Formula  Space group  System  Method  Remark  Ionization potential [eV]  measured
wurtzite CdSe  #186  (11-20) slab, 4.3 Å thin film  PBE0@PBE  -  6.86  CdSe (wurtzite, P63mc): ionisation energy = 6.62 eV (photothreshold)
hexagonal CdS  -  (10-10) slab, 14.6 Å thin film  DFT (PBE)  -  5.96  CdS (P63mc): ionisation energy = 7.21 eV
1T-SnS2  -  free-standing 2D crystal, 1L nanosheet  PBE+D2  -  6.75  SnS2 (P-3m1): ionisation energy = 6.44 eV (single crystal, 300 K, slight surface contamination, possible band bending, XPS)
β-Si3N4  -  (0001) slab, 7.3 Å thin film  DFT (PBEsol)  -  5.82  -
MoSe2  -  vanadium substituting for molybdenum in a sheet, 25% V substitution  PBEsol+U  -  5.41  -
PbBrI  R3m  sheet, 1 layer  r²SCAN+rVV10  doubtful  6.83  -
zircon-type HfSiO4  -  (110) slab, 9.4 Å thin film  DFT (PBE)  -  7.86  -
CaH2O2  P-3m1  sheet, 1 layer  PBEsol+D3(BJ)  -  4.86  -
Sc2TiSiO7  #8  (010) slab, 13.1 Å thin film  DFT (PBEsol)  -  6.17  -
Ba2PCl  R-3m  (11-20) surface, 9.2 Å film  DFT (PBE)  -  2.40  -
Si2CGe  #186  (11-20) slab, 6.9 Å thin film  optB88-vdW  -  4.49  -
InGaAlN3  #156  (11-20) slab, 8.1 Å thin film  vdW-DF2  -  5.51  -
PtAsBr  #156  free-standing 2D crystal, 1L nanosheet  DFT (PBEsol)  doubtful  5.36  -
ordered Mg0.8Zn0.2S  #12  (100) slab, 15.9 Å thin film  r2SCAN meta-GGA  -  5.19  -
SiO2  #20  (110) slab, 12.9 Å thin film  DFT-LDA  -  7.12  SiO2 (amorphous): ionisation energy = 9.4 eV
LaYO3  #12  (001) slab, 22.9 Å thin film  HSE06 hybrid DFT  -  5.85  -
In2AlP2Sb  Imm2  (010) surface, 6.4 Å film  r2SCAN meta-GGA  -  4.77  -
WSSe  #8  free-standing 2D crystal, 2L  r²SCAN+D3(BJ)  doubtful  5.27  -
rock-salt AgCl  Fm-3m  (001) surface, 10.9 Å film  DFT (PBE)  -  5.41  AgCl (Fm-3m): ionisation energy = 7.55 eV (UPS)
alpha-ZrNI  #59  free-standing 2D crystal, 1L nanosheet  PBE+D3(BJ)  -  5.85  -
GeO2  -  (101)-oriented film, ≈7 Å thick, O → Se substitution at the outermost O sites  DFT (PBEsol)  -  5.24  -
InAs  -  (10-10)-oriented film, roughly 8 angstroms thick  DFT (PBE)  -  4.93  -
brucite (MgH2O2)  -  free-standing 2D crystal, 5L  r²SCAN+D4  -  4.75  -
CsI  -  (001) film, about 12 Å thick, with Ag for the outermost Cs  r2SCAN meta-GGA  -  6.68  -
Sr3GaN3  #176  (0001) slab, 13.4 Å thin film  DFT (PBE)  -  3.39  -
tetragonal ZrO2  -  (100) slab, 7.2 Å thin film  r2SCAN meta-GGA  -  6.15  -
HfSnO4  #11  (010) slab, 3.5 Å thin film  DFT (PBE)  -  7.78  -
ordered PbSe0.8Te0.2  #12  (100) slab, 12.6 Å thin film  r2SCAN meta-GGA  -  4.71  -
reidite (ZrSiO4)  #88  (001) slab, 10.6 Å thin film  DFT (PBE)  -  7.37  -
zinc-blende HfC  F-43m  (110) surface, 7.1 Å film  r2SCAN meta-GGA  -  3.42  -
In2AlNP2  #156  (11-20) slab, 3.8 Å thin film  HSE06 hybrid DFT  -  6.15  -
GeSb2Te4  R3m  sheet, 1 layer  r²SCAN+rVV10  doubtful  4.67  -